1. fluorinated α-Al2O3(0001) with 10.2×10¹⁴ F/cm², reaction Al(CH3)* + F* + CH4(g) → Al(CH3)2* + HF(g) at a top Al atom (originally bonded to 3 F and 3 O), reconstructed surface, 1.37 nm² cell: r²SCAN+rVV10 (remark: not checked against measurements; a state may be metastable; the starting site has a lower form; the surface has many rebuilt forms, and lower ones may exist) reaction energy of the ligand's uptake 3.20 eV
2. HfF4(100) surface, reaction Hf(C2H5)2* + F* + C2H6(g) → Hf(C2H5)3* + HF(g) at a top Hf atom (originally bonded to 6 F), 1.52 nm² slab cell: RPBE//r²SCAN+rVV10 (remark: not checked against measurements) reaction energy of the ligand's uptake 3.71 eV